Computed values

r2SCAN with semicore states run on Ga-Zn-O in the amorphous phase (Ga:Zn at. ratio 1:5), O atom (bonded to 2 Ga and 1 Zn at 1.84 to 1.95 Å), quenched sample no. 5, free of defects (remark: such values missed their lab check; a learned potential made the glass) finished: quadrupole coupling C_Q of ¹⁷O = 4.09 MHz
HSE06 run on β-trisilicon tetranitride, (Ge_Si–Si_N) defect complex, charge +2, spin 1/2, on the N site with 3 Si at a mean 1.74 Å, about Cs symmetry, nucleus: Ge with 5 N at 2.50 to 2.87 Å and 3 Si at 2.50 to 2.83 Å, part of the defect and with the most spin finished: quadrupole coupling eQVzz/h of ⁷³Ge = -96.2 MHz, field-gradient asymmetry η = 0.39, net spin on the atom (in its Voronoi cell) = 0.293 electrons, net s spin on the atom (in its PAW sphere) = 0.001 electrons, net p spin on the atom (in its PAW sphere) = 0.175 electrons, net d spin on the atom (in its PAW sphere) = 0.009 electrons
r2SCAN run on amorphous In-Ga-Zn oxide (In:Ga:Zn = 1:1:4), O atom (bonded to 1 In, 1 Ga and 2 Zn; 3.69 Å from the defect) at an O vacancy holding two H (charge 0; as two H on metals; the missing O was bonded to 2 In and 2 Zn; nearest metals In at 2.0 Å, Zn at 2.1 Å, Zn at 2.2 Å, In at 2.9 Å and Ga at 3.1 Å) (remark: not checked against measurements; a learned potential made the glass; with the core hole its sign may differ) finished: initial-state O 1s binding-energy shift (relative to its element's mean in the defect-free film) = 0.16 eV, initial-state O 1s binding-energy shift (relative to the same atom without the defect) = 0.07 eV
ωB97X-D3(BJ) run on gas-phase ligand exchange Al(CH3CH(CH3)O)(CH3)2 + Zn(C2H5)2 → Al(CH3CH(CH3)O)(C2H5)(CH3) + Zn(C2H5)(CH3) finished: reaction entropy at 298 K and 1 bar = -7.4 J/(mol K)
TASK on r2SCAN geometries run on zirconium-doped Zn2SnO4 (P4122) with Zr substituting on 6.25% of Sn sites (7.7×10²⁰ cm⁻³), periodic dopants in charge state q = 0, undoped lattice parameters from r2SCAN, w/o SOC (remark: not checked against measurements) finished: dopant scattering potential for electrons (rms matrix element times cell volume, between states 0.63 Å⁻¹ apart and 1.11 eV from the band edge) = 64 eV Å³
B3LYP-D4/C-PCM run on the intermediate in the aqueous cleavage of the Al-P bond of Al(OH)2(H2O)-PH2 (a cluster model of AlP) by OH⁻, 3 further explicit waters, etchant at 1 mol/L, hydrolysis; at this point: with the bond broken and no new group other than water on the metal finished: Al-P distance (bond to the leaving group) = 4.132 Å
RPBE on r2SCAN geometries run on Ru2Al3 (space group I4/mmm), K migration by the vacancy mechanism, on Al's site, paired with a vacancy of Al (remark: not checked against measurements) finished: solute-vacancy binding energy (positive if they attract) = 1.02 eV
r2SCAN molecular dynamics run on aminated monoclinic HfO2(001), with 3.8 bridging NH2 and 3.8 bridging OH per nm², then modified (added HF: 0.9 per nm²), recoil ejection of Hf(NH3) from the surface, collective outward surface-normal kick of Hf(NH3), 5 Hf-O and 1 Hf-F substrate bonds, Hf 2.72 Å below the highest atom, 1.06 nm² cell, 0 K (remark: not checked against measurements; may be off, as the trajectory didn't conserve energy well) finished: outward kinetic energy left to the HfFO(OH) once it has escaped (estimated after a recoil of 19.27 eV) = 0.44 eV